Calculations on Hf4AlC2Te (space group P-6m2) with hybrid DFT (HSE06) yield a D(E) averaged from about 0.2 eV below to about 0.2 eV above EF of 0.152 states/eV per atom.

Calculations on the barium gallium germanide BaGaGe (space group P-6m2) (using the BaAuGe cell parameters) with DFT (r2SCAN) yield a D(E) averaged from about 0.2 eV below to about 0.2 eV above EF of 0.493 states/eV per atom, a Fermi velocity averaged over the Fermi surface of 5.587 10⁵ m/s, a ħω_p (directional average) of 4.041 eV, a ħω_p,ab of 4.666 eV, a free-carrier plasma energy in the c direction of 2.333 eV and a (ρλ)_avg over directions of 18.97 10⁻¹⁶ Ω m².

Calculations on intermetallic Eu2Pd3 (space group Immm) with hybrid DFT (HSE06) yield a D(E) averaged from about 0.2 eV below to about 0.2 eV above EF of 0.255 states/eV per atom, a spin polarisation in the vicinity of the Fermi level of -4.81 % and a maximum site-projected spin moment of 6.967 Bohr magnetons.

Calculations on intermetallic La2AgMg (space group Amm2) with hybrid DFT (HSE06) (remark: doubtful) yield a D(E) averaged from about 0.2 eV below to about 0.2 eV above EF of 0.834 states/eV per atom.

Calculations on HfNbP2 (space group R3m) with DFT-PBEsol yield a D(E) averaged from about 0.2 eV below to about 0.2 eV above EF of 0.551 states/eV per atom, a Fermi velocity averaged over the Fermi surface of 4.206 10⁵ m/s, a GH of 83.12 GPa, an isotropic Young's modulus in the Voigt–Reuss–Hill (VRH) scheme of 214.5 GPa, a C11 of 258.5 GPa and a C12 of 90.89 GPa.

With HISS, we obtain for the scandium manganese silicide ScMn2Si2 (space group I4/mmm) a D(E) averaged from about 0.2 eV below to about 0.2 eV above EF of 0.219 states/eV per atom, a spin polarisation in the vicinity of the Fermi level of -21.85 % and a maximum site-projected spin moment of 4.125 Bohr magnetons.

With hybrid DFT (HSE06), we obtain for AuSnSb (space group P3m1) (at 6 GPa) a D(E) averaged from about 0.2 eV below to about 0.2 eV above EF of 0.354 states/eV per atom and a Fermi velocity averaged over the Fermi surface of 13.50 10⁵ m/s.

With AM05, we obtain for intermetallic Nb4WMo3 (space group P4/mmm) a D(E) averaged from about 0.2 eV below to about 0.2 eV above EF of 0.624 states/eV per atom.

With hybrid DFT (HSE06), we obtain for intermetallic MoPd2 (space group Cmcm) a D(E) averaged from about 0.2 eV below to about 0.2 eV above EF of 0.396 states/eV per atom.

With DFT (r2SCAN), we obtain for HfZr3Ge2N2 (space group P3m1) a D(E) averaged from about 0.2 eV below to about 0.2 eV above EF of 0.381 states/eV per atom.

Calculations on the barium iridium rhodium boride BaIrRhB2 (space group I-4m2) with DFT (LDA) yield a D(E) averaged from about 0.2 eV below to about 0.2 eV above EF of 0.245 states/eV per atom.

With DFT-PBEsol, we obtain for the zirconium molybdenum nitride ZrMoN (space group Pmn21) (using the TiMoN cell parameters) a D(E) averaged from about 0.2 eV below to about 0.2 eV above EF of 0.477 states/eV per atom, a ħω_p (directional average) of 5.033 eV and a (ρλ)_avg over directions of 10.23 10⁻¹⁶ Ω m².